formula; symmetry; system; theory; remark; VBM depth below vacuum [eV]; measured
rhombohedral TlO₃Cl; R3m, #160; (112̄0) slab, 11.9 Å slab; GAM; -; 6.7; -
MnBiS2Br; C2/m; (100) surface, 12.5 Å film; r2SCAN+rVV10; not the ground state; 4.5; -
orthorhombic Ba₂Si; Pnma, #62; (001) slab, 5.0 Å slab; r2SCAN+D3(BJ); -; 1.8; -
YFeF₆; -; Co_Fe defect in a sheet, dopant: Co, 16.7%; DFT-HSE06; -; 10.3; -
trigonal InAl₃PAs₃; P3m1, #156; (112̄0) slab, 8.1 Å slab; HISS; -; 6.1; -
SrCuCo2F8; Cmmm; (010) surface, 10.8 Å film; r2SCAN+rVV10; -; 5.6; -
Ra2CaSeO6; Fm-3m; (110) surface, 5.9 Å film; DFT-PBEsol; -; 4.7; -
tetragonal Pb₄GeTe₅; I4, #79; (110) slab, 14.2 Å slab; DFT (LDA); -; 4.8; -
monoclinic W₃Mo₂S₁₀; Cm, #8; 2D slab, number of layers: 2; r2SCAN+D3(BJ)-ATM; doubtful; 5.5; -
trigonal GeGaSbSe; P3m1, #156; 2D slab, 1 monolayer; r2SCAN+D3(BJ); doubtful; 5.1; -
KRhSe2; P-3m1; (10-10) surface, 9.9 Å film; HSEsol; -; 4.7; -
Ba2CdTeO6; Fm-3m; (110) surface, 5.9 Å film; r2SCAN+D3(BJ)-ATM; -; 5.8; -
monoclinic Cs₂Tl₃Cl₅; C2/m, #12; (100) slab, 6.7 Å slab; DFT (LDA); -; 5.5; -
orthorhombic CdHg₂S₃; Cmc2₁, #36; (100) slab, 6.2 Å slab; DFT-PBEsol; -; 6.0; -
monoclinic BiVO₄; C2, #5; (100) slab, 12.6 Å slab; TASK; -; 8.0; -
orthorhombic Ag₂S₃; Fdd2, #43; (100) slab, 6.0 Å slab; r2SCAN+D4; -; 5.7; -
monoclinic PbCdOCl₂; P2₁/c, #14; (001) slab, 8.9 Å slab; DFT-PBEsol; -; 6.5; -
Pb₂CdO₂I₂; -; 2D slab; MS-PBEl; -; 5.7; -
monoclinic Ga₂Si₂O₇; C2/m, #12; (110) slab, 4.8 Å slab; DFT-r2SCAN; -; 8.1; -
orthorhombic CdZn₂S₃; Imm2, #44; (100) slab, 9.7 Å slab; DFT-r2SCAN; -; 6.2; -
rhombohedral InAl₃P₂Sb₂; R3m, #160; (112̄0) slab, 6.3 Å slab; DFT-r2SCAN; -; 5.3; -
tetragonal K₂HgGeSe₄; I4̄2m, #121; (100) slab, 15.9 Å slab; DFT-r2SCAN; -; 5.7; -
rhombohedral ZnSe; R3m, #160; (112̄0) slab, 4.0 Å slab; optB88-vdW; -; 6.0; ZnSe (F-43m): ionisation energy = 6.82 eV (vacuum-cleaved surface)
CoCl3; R-3; sheet, 3 layers; r2SCAN+rVV10; -; 7.1; -
monoclinic BaCuBiSe₃; P2₁/m, #11; (010) slab, 10.4 Å slab; DFT (LDA); -; 4.4; -
monoclinic La₂ScTiO₆; P2₁/c, #14; (010) slab, 5.7 Å slab; DFT-HSE06; -; 3.4; -
triclinic CuS₂C₂O₆F₆; P1̄, #2; 2D slab, 1 monolayer; rVV10; -; 6.9; -
trigonal LiBaAlF₆; P312, #149; (112̄0) slab, 10.3 Å slab; DFT (LDA); -; 8.2; -
C₃NH₅Br; -; I_Br defect in a sheet, dopant: I, 16.7%; TASK; doubtful; 6.8; -
monoclinic Y₂Sc₂AlN₅; C2/m, #12; (100) slab, 18.8 Å slab; HSE12s; -; 2.9; -
Sr3Cd2P4; C2/m; (010) surface, 8.6 Å film; DFT-HSE06; -; 3.4; -
monoclinic MnGa₂O₄; C2/m, #12; (010) slab, 7.5 Å slab; HISS; not the ground state; 6.3; -